Relaxed structures from a DFT study of Cd on Ga's site at the Ga core of the 90° Shockley partial in GaAs (F-43m)

They can include metastable forms and reference structures, such as a clean host or a free molecule. Learned potentials proposed many of the starting structures, and made any amorphous part.

The defect in the dipole's cell (As288CdGa287, charge +1), relaxed in r2SCAN:
576
Lattice="19.6274 -19.6999 0.0151 21.968 19.6999 -0.0305 0 0 16.0337" pbc="T T T"
As 20.433 -16.83 0.017
Ga 22.721 -15.995 0.02
As 15.681 -13.539 0.014
As 22.619 -13.539 0.012
Ga 18.001 -12.716 0.015
Ga 24.895 -12.669 0.004
As 10.982 -10.253 0.026
As 17.97 -10.257 0.009
Ga 20.288 -9.439 0.005
As 20.328 -6.979 0.001
Ga 22.642 -6.152 -0.003
Ga 29.505 -6.195 0.014
Ga 8.577 -6.1 0.025
As 8.42 -3.667 0.039
As 29.564 -3.739 0.007
Ga 3.807 -2.872 0.024
Ga 1.116 0.413 0.03
Ga 14.433 0.631 -0.003
As 35.446 2.823 0.005
As 7.603 2.923 -0.005
Ga 23.472 3.71 -0.014
Ga 37.759 3.705 -0.008
As 30.602 6.106 0.031
As 16.688 6.174 -0.009
As 23.577 6.161 -0.007
Ga 18.995 6.98 -0.011
Ga 25.909 6.973 0
Ga 32.94 6.959 0.002
As 12.133 9.418 -0.016
As 19.014 9.427 -0.003
As 25.94 9.43 -0.001
Ga 14.429 10.21 0.02
Ga 21.315 10.258 -0.009
Ga 28.265 10.252 0.013
As 21.278 12.713 -0.01
As 28.24 12.709 0.001
Ga 16.689 13.463 -0.012
Ga 23.583 13.539 -0.01
As 23.469 15.995 -0.016
Ga 18.849 16.795 -0.018
As 3.462 -0.417 0.092
Ga 7.984 0.472 0.085
Ga 30.588 3.622 0.084
As 14.404 12.646 0.065
Ga 31.875 -3.014 0.213
As 32.432 -0.626 0.723
As 34.725 -0.618 1.743
Ga 11.034 0.706 1.729
As 28.793 -0.472 1.943
Ga 24.33 0.431 1.924
As 16.983 -16.823 2.015
Ga 19.287 -15.99 2.021
As 19.17 -13.539 2.015
As 26.033 -13.486 1.998
Ga 14.474 -12.753 2.019
Ga 21.472 -12.716 2.014
As 14.468 -10.274 2.013
As 21.439 -10.262 2.006
As 28.299 -10.237 1.988
Ga 30.611 -9.501 1.997
Ga 9.817 -9.388 2.033
Ga 16.802 -9.447 2.016
Ga 23.737 -9.429 2.006
As 30.606 -7.076 2.003
As 16.847 -6.978 2.017
As 23.77 -6.978 2
As 9.832 -6.899 2.018
Ga 19.182 -6.163 2.007
Ga 26.072 -6.167 1.996
Ga 12.206 -6.107 1.99
As 12.321 -3.664 1.974
As 19.317 -3.7 2.007
As 26.17 -3.712 1.991
Ga 35.108 -3.037 2.007
Ga 14.679 -2.918 2.002
Ga 21.651 -2.863 1.992
Ga 28.473 -2.928 2.007
As 15.088 -0.448 2.034
As 21.974 -0.413 1.974
Ga 17.449 0.412 1.988
Ga 39.277 0.426 1.975
As 4.234 2.872 2.01
As 17.69 2.864 1.987
As 24.634 2.875 1.979
As 10.886 3.088 1.961
Ga 34.157 3.572 2.01
Ga 20.012 3.697 1.987
Ga 27.009 3.673 1.993
Ga 6.473 3.78 1.984
Ga 13.202 3.794 2.018
As 20.117 6.15 1.995
As 27.086 6.139 1.998
As 34.101 6.071 1.997
As 13.253 6.218 1.989
Ga 29.437 6.944 2.042
Ga 8.683 7.038 1.952
Ga 15.561 6.976 2.004
Ga 22.431 6.986 1.996
As 15.573 9.411 2.019
As 22.466 9.442 1.999
As 29.463 9.428 2.016
Ga 17.866 10.234 2.003
Ga 24.783 10.269 2.001
As 17.829 12.681 2.004
As 24.758 12.728 1.999
Ga 20.115 13.518 1.996
Ga 27.077 13.567 2.004
As 20.002 15.971 1.985
Ga 22.282 16.811 1.986
As 21.963 19.268 1.991
Ga 32.891 -6.3 2.111
As 4.995 -3.67 2.052
Ga 7.313 -2.809 2.055
Ga 4.667 0.425 2.077
As 31.709 2.773 2.137
As 32.856 -3.871 2.236
As 7.063 -0.334 2.205
Ga 31.036 0.399 2.45
As 11.727 -0.415 3.778
As 38.079 -0.435 3.918
Ga 27.648 0.409 3.897
Ga 35.696 0.413 3.881
As 20.438 -16.829 4.024
Ga 22.725 -15.995 4.031
As 15.677 -13.552 4.018
As 22.614 -13.545 4.019
Ga 17.999 -12.728 4.017
Ga 24.897 -12.71 4.018
As 10.982 -10.27 4.03
As 17.974 -10.269 4.013
As 24.86 -10.267 4.009
Ga 27.152 -9.464 3.998
Ga 13.315 -9.425 4.025
Ga 20.29 -9.447 4.01
As 13.343 -6.95 4.016
As 20.333 -6.989 4.004
As 27.157 -7.034 4
Ga 29.467 -6.329 4.006
Ga 22.643 -6.154 4.002
Ga 15.689 -6.134 4.022
Ga 8.673 -6.02 4.029
As 29.464 -3.915 3.994
As 36.237 -3.771 4.03
As 15.817 -3.66 4.043
As 22.767 -3.699 3.993
As 8.681 -3.511 4.031
Ga 3.766 -2.883 4.036
Ga 11.178 -2.856 3.95
Ga 18.181 -2.869 4.014
Ga 25.079 -2.871 3.99
As 3.451 -0.424 4.026
As 18.479 -0.415 4.035
As 25.348 -0.419 3.963
Ga 1.132 0.417 4.001
Ga 14.014 0.448 4.047
Ga 20.847 0.423 3.991
As 28.148 2.83 4.02
As 14.284 2.888 3.985
As 21.141 2.871 3.988
As 35.416 2.854 3.997
As 7.546 3.008 4.015
Ga 16.591 3.696 3.999
Ga 23.48 3.705 3.984
Ga 37.756 3.692 3.981
Ga 9.791 3.887 4.021
As 16.674 6.143 4.006
As 23.589 6.164 3.994
As 9.82 6.295 3.966
Ga 32.94 6.94 4.011
Ga 12.128 7.021 4.001
Ga 18.978 6.964 4
Ga 25.923 6.987 3.998
As 12.128 9.446 4.002
As 19.007 9.412 4.003
As 25.967 9.455 4
Ga 14.437 10.196 4.033
Ga 21.306 10.249 4.003
Ga 28.3 10.296 4.011
As 21.269 12.703 4.001
As 28.303 12.779 4.003
Ga 16.689 13.48 4.016
Ga 23.571 13.528 4
As 23.442 15.981 3.998
Ga 18.851 16.814 3.982
Ga 30.571 3.611 4.132
As 30.595 6.095 4.074
As 14.422 12.623 4.074
Ga 31.672 -3.041 4.239
Ga 8.047 0.617 4.321
As 31.157 -0.637 4.767
Ga 10.264 0.614 5.422
As 28.854 -0.62 5.755
As 34.781 -0.482 5.929
Ga 39.254 0.413 5.933
As 10.923 2.941 5.933
As 16.96 -16.834 6.019
Ga 19.271 -16.004 6.025
As 19.161 -13.55 6.024
As 26.031 -13.495 6.036
Ga 14.514 -12.722 6.028
Ga 21.465 -12.727 6.024
As 14.495 -10.26 6.02
As 21.432 -10.272 6.016
As 28.297 -10.232 6.008
Ga 30.605 -9.479 6.025
Ga 9.82 -9.401 6.034
Ga 16.822 -9.439 6.016
Ga 23.729 -9.439 6.011
As 30.604 -7.05 6.032
As 16.866 -6.978 6.009
As 23.758 -6.991 6.007
As 9.827 -6.91 6.036
Ga 19.196 -6.161 6.007
Ga 26.059 -6.193 6.005
Ga 12.178 -6.078 6.02
As 4.997 -3.704 6.024
As 19.337 -3.703 6.002
As 26.133 -3.75 6.001
As 12.229 -3.585 6.044
Ga 28.431 -3.023 5.979
Ga 21.665 -2.864 5.999
Ga 35.08 -2.945 6.017
Ga 7.307 -2.824 6.026
Ga 14.639 -2.803 6.048
As 21.971 -0.415 5.988
Ga 17.31 0.417 6.048
Ga 24.296 0.443 5.979
As 4.219 2.874 6.027
As 17.692 2.86 6.003
As 24.614 2.885 5.997
Ga 13.208 3.738 5.995
Ga 20.012 3.69 5.994
Ga 26.974 3.701 5.995
Ga 34.236 3.686 6.04
Ga 6.473 3.764 6.044
As 20.119 6.147 6.002
As 34.155 6.147 6.014
As 13.249 6.178 5.99
As 27.074 6.16 6.01
Ga 8.683 7.039 5.989
Ga 15.551 6.965 6.015
Ga 22.433 6.978 5.999
Ga 29.42 6.972 6.049
As 15.572 9.404 6.034
As 22.467 9.434 6.004
As 29.456 9.447 6.025
Ga 17.867 10.222 6.009
Ga 24.784 10.256 6.005
As 17.838 12.666 6.008
As 24.751 12.714 6.002
Ga 20.117 13.527 6.003
Ga 27.068 13.542 6.003
As 20.001 15.984 5.994
Ga 22.283 16.821 6
As 21.98 19.281 5.973
Ga 32.899 -6.289 6.088
As 6.74 -0.41 6.119
Ga 4.46 0.411 6.071
As 32.868 -3.856 6.169
As 14.913 -0.343 6.167
As 31.908 2.822 6.152
Ga 32.554 0.442 6.459
As 10.175 -0.397 7.693
Ga 10.813 -2.791 7.934
As 25.506 -0.415 7.92
Ga 27.901 0.423 7.888
Ga 35.935 0.388 7.886
Ga 9.851 3.787 7.949
As 20.425 -16.832 8.035
Ga 22.71 -15.997 8.039
As 15.685 -13.55 8.032
As 22.616 -13.54 8.03
Ga 18.004 -12.723 8.03
Ga 24.891 -12.671 8.024
As 10.982 -10.257 8.043
As 17.977 -10.264 8.022
As 24.873 -10.228 8.017
Ga 13.318 -9.431 8.02
Ga 20.293 -9.442 8.02
Ga 27.169 -9.413 8.007
As 13.361 -6.956 8
As 20.335 -6.983 8.013
As 27.198 -6.971 8.013
Ga 15.708 -6.155 8.01
Ga 22.648 -6.151 8.012
Ga 29.505 -6.195 8.03
Ga 8.6 -6.124 8.044
As 36.225 -3.796 8.005
As 15.843 -3.694 7.997
As 22.781 -3.691 8.003
As 29.565 -3.739 8.024
Ga 3.814 -2.871 8.043
Ga 18.2 -2.877 8.001
Ga 25.095 -2.856 8
As 18.536 -0.429 7.983
As 38.232 -0.44 7.973
Ga 1.106 0.411 8.05
Ga 20.856 0.424 7.979
As 35.446 2.821 8.023
As 7.616 2.881 8.015
As 21.142 2.872 8
As 28.184 2.86 7.977
As 14.356 2.999 8.003
Ga 23.473 3.712 8.001
Ga 37.761 3.697 8.01
Ga 16.638 3.756 8.004
As 30.601 6.105 8.048
As 9.828 6.22 7.969
As 16.709 6.188 8.015
As 23.581 6.165 8.008
Ga 12.125 6.994 7.992
Ga 19.004 6.995 8.008
Ga 25.913 6.979 8.016
Ga 32.941 6.954 8.019
As 12.128 9.42 8
As 19.023 9.438 8.015
As 25.948 9.438 8.015
Ga 14.426 10.21 8.038
Ga 21.321 10.266 8.008
Ga 28.275 10.26 8.031
As 21.281 12.719 8.007
As 28.248 12.724 8.018
Ga 16.688 13.464 8.005
Ga 23.585 13.542 8.008
As 23.475 15.996 8.001
Ga 18.846 16.796 8
As 8.502 -3.666 8.05
As 3.448 -0.421 8.114
Ga 7.885 0.397 8.106
Ga 30.587 3.621 8.1
As 14.403 12.646 8.081
Ga 31.875 -3.014 8.229
Ga 13.865 0.619 8.264
As 32.432 -0.626 8.74
Ga 11.635 0.617 9.346
As 34.725 -0.618 9.761
As 12.249 -3.571 9.862
Ga 24.339 0.433 9.932
As 10.961 2.944 9.923
As 16.983 -16.825 10.036
Ga 19.286 -15.991 10.041
As 19.17 -13.54 10.034
As 26.035 -13.499 10.009
Ga 14.476 -12.762 10.033
Ga 21.471 -12.717 10.032
As 14.475 -10.285 10.023
As 21.439 -10.262 10.025
As 28.296 -10.235 10.001
Ga 16.808 -9.453 10.025
Ga 30.608 -9.498 10.013
Ga 23.736 -9.426 10.023
As 30.605 -7.073 10.02
As 16.857 -6.987 10.018
As 23.77 -6.975 10.017
As 9.833 -6.899 10.043
Ga 19.189 -6.166 10.016
Ga 26.072 -6.161 10.015
Ga 12.186 -6.062 9.968
As 19.337 -3.705 10.003
As 26.169 -3.707 10.009
Ga 35.106 -3.036 10.025
Ga 21.664 -2.86 10
Ga 28.473 -2.928 10.024
Ga 14.69 -2.828 9.976
As 28.789 -0.471 9.958
As 15.223 -0.413 10.018
As 21.99 -0.411 9.97
Ga 17.508 0.413 10.011
Ga 39.281 0.425 9.998
As 4.228 2.869 10.025
As 17.72 2.868 10.002
As 24.637 2.878 9.995
Ga 34.156 3.571 10.027
Ga 20.024 3.703 10.006
Ga 27.011 3.675 10.009
Ga 6.474 3.76 9.986
Ga 13.2 3.835 9.97
As 27.089 6.143 10.015
As 34.101 6.07 10.015
As 13.267 6.248 10.01
As 20.129 6.156 10.011
Ga 8.682 7.04 9.956
Ga 15.572 6.992 10.016
Ga 22.438 6.991 10.013
As 15.58 9.424 10.036
As 22.473 9.447 10.015
As 29.465 9.433 10.035
Ga 17.871 10.244 10.019
Ga 24.79 10.273 10.019
As 17.832 12.689 10.021
As 24.764 12.732 10.016
Ga 20.118 13.523 10.012
Ga 27.084 13.568 10.027
As 20.003 15.975 10.001
Ga 22.282 16.813 10.001
As 21.969 19.27 10.019
Ga 9.822 -9.391 10.053
Ga 32.89 -6.299 10.128
As 5.028 -3.671 10.056
Ga 7.355 -2.803 10.11
Ga 4.644 0.421 10.104
Ga 29.438 6.947 10.059
As 31.707 2.772 10.153
As 32.854 -3.87 10.255
As 7.028 -0.345 10.252
Ga 31.033 0.399 10.466
As 11.758 -0.354 11.678
Ga 11.23 -2.774 11.934
As 38.078 -0.434 11.937
Ga 27.646 0.41 11.914
Ga 35.696 0.414 11.899
As 14.294 2.878 11.948
Ga 9.823 3.856 11.916
As 9.829 6.275 11.949
As 20.439 -16.829 12.044
Ga 22.727 -15.996 12.047
As 15.677 -13.551 12.036
As 22.615 -13.545 12.036
Ga 17.999 -12.726 12.035
Ga 24.898 -12.71 12.024
As 10.983 -10.265 12.05
As 17.974 -10.267 12.03
As 24.86 -10.266 12.023
Ga 27.151 -9.463 12.011
Ga 13.314 -9.414 12.014
Ga 20.29 -9.445 12.027
As 20.332 -6.987 12.021
As 27.156 -7.032 12.018
As 13.343 -6.936 11.987
Ga 29.466 -6.328 12.024
Ga 22.642 -6.151 12.019
Ga 15.696 -6.146 12.015
As 29.462 -3.914 12.013
As 36.237 -3.769 12.048
As 15.842 -3.681 11.989
As 22.766 -3.695 12.01
Ga 3.775 -2.881 12.041
Ga 18.203 -2.876 12.002
Ga 25.078 -2.868 12.009
As 18.582 -0.429 12.021
As 25.346 -0.416 11.98
Ga 1.143 0.419 12.032
Ga 14.058 0.416 11.972
Ga 20.913 0.425 12.009
As 28.148 2.831 12.037
As 21.157 2.876 12.007
As 35.416 2.855 12.015
As 7.561 3.006 12.014
Ga 16.588 3.694 11.994
Ga 23.49 3.71 12.005
Ga 37.756 3.693 12.001
As 16.682 6.144 12.016
As 23.596 6.169 12.012
Ga 32.941 6.944 12.029
Ga 12.126 7.034 12.005
Ga 18.984 6.967 12.012
Ga 25.929 6.992 12.017
As 19.011 9.416 12.018
As 12.126 9.456 12.02
As 25.972 9.46 12.019
Ga 14.437 10.201 12.047
Ga 21.31 10.252 12.018
Ga 28.305 10.304 12.032
As 21.272 12.706 12.016
As 28.313 12.788 12.025
Ga 16.69 13.482 12.033
Ga 23.575 13.531 12.016
As 23.448 15.985 12.005
Ga 18.852 16.815 11.999
Ga 8.684 -6.001 12.059
As 8.715 -3.494 12.075
As 3.467 -0.421 12.07
Ga 30.571 3.613 12.149
As 30.596 6.097 12.091
As 14.422 12.627 12.091
Ga 31.67 -3.04 12.258
Ga 8.069 0.618 12.328
As 31.154 -0.636 12.784
Ga 10.328 0.711 13.337
As 28.851 -0.619 13.773
As 12.324 -3.613 13.947
As 34.779 -0.482 13.945
As 10.915 3.019 13.901
Ga 13.2 3.753 13.913
As 16.961 -16.831 14.038
Ga 19.273 -16.001 14.045
As 19.16 -13.546 14.043
As 26.034 -13.484 14.043
Ga 14.511 -12.71 14.04
Ga 21.465 -12.724 14.041
As 21.43 -10.269 14.035
As 14.487 -10.245 14.025
As 28.302 -10.238 14.016
Ga 30.606 -9.476 14.042
Ga 16.817 -9.436 14.031
Ga 23.728 -9.439 14.026
As 16.86 -6.976 14.021
As 23.755 -6.99 14.025
Ga 19.191 -6.162 14.024
Ga 26.057 -6.195 14.023
Ga 12.206 -6.068 14.001
As 4.98 -3.698 14.029
As 19.329 -3.704 14.015
As 26.129 -3.75 14.021
Ga 28.428 -3.023 13.998
Ga 14.686 -2.913 14.009
Ga 21.661 -2.865 14.018
Ga 35.08 -2.944 14.034
As 15.087 -0.445 14.005
As 21.989 -0.417 14.024
Ga 17.455 0.417 14.012
Ga 24.308 0.443 14.008
Ga 39.254 0.415 13.951
As 4.233 2.878 14.041
As 17.696 2.867 14.006
As 24.619 2.886 14.018
Ga 20.021 3.696 14.01
Ga 26.978 3.703 14.014
Ga 6.481 3.781 14.033
As 20.121 6.15 14.016
As 13.256 6.188 13.996
As 27.077 6.162 14.029
As 34.155 6.15 14.031
Ga 8.691 7.03 13.974
Ga 15.555 6.973 14.016
Ga 22.436 6.98 14.016
As 15.574 9.409 14.048
As 22.467 9.435 14.02
As 29.46 9.452 14.044
Ga 17.87 10.223 14.022
Ga 24.784 10.258 14.022
As 17.84 12.667 14.024
As 24.752 12.715 14.018
Ga 20.118 13.528 14.018
Ga 27.069 13.547 14.022
As 20.005 15.984 14.008
Ga 22.287 16.822 14.012
As 21.98 19.281 13.993
Ga 9.822 -9.382 14.054
As 30.604 -7.048 14.052
As 9.841 -6.89 14.06
Ga 32.899 -6.287 14.106
Ga 7.292 -2.84 14.063
Ga 4.516 0.42 14.106
Ga 34.236 3.689 14.057
Ga 29.423 6.976 14.067
As 32.868 -3.855 14.187
As 6.814 -0.404 14.163
As 31.908 2.824 14.168
Ga 32.552 0.443 14.475
As 10.352 -0.253 15.697
As 25.508 -0.417 15.948
Ga 27.902 0.422 15.909
Ga 35.933 0.389 15.901
Ga 9.828 3.83 15.924
As 24.874 -10.227 16.033
Ga 13.318 -9.424 16.035
Ga 27.174 -9.423 16.02
As 13.356 -6.954 16.012
As 27.2 -6.978 16.028
Ga 15.705 -6.168 16.032
As 36.228 -3.797 16.021
As 15.846 -3.706 16.025
As 22.771 -3.692 16.026
Ga 18.199 -2.889 16.024
Ga 25.088 -2.858 16.02
Cd 10.885 -2.812 15.987
As 18.535 -0.438 16.02
As 38.228 -0.441 15.987
Ga 20.861 0.421 16.012
As 21.137 2.869 16.019
As 28.185 2.86 15.996
As 14.277 3.013 15.994
Ga 16.628 3.739 16.012
As 9.825 6.249 15.98
Ga 12.129 6.991 16
